cubic Ni4SnSiO8 (F-43m, cubic) by rigid-ion Morse (force field) → lowest optical phonon frequency at Γ (imaginary shown as negative) 130.2 1/cm
CaSiAs2 (I-42d) by r2SCAN meta-GGA → lowest optical phonon frequency at Γ (imaginary shown as negative) 50.78 1/cm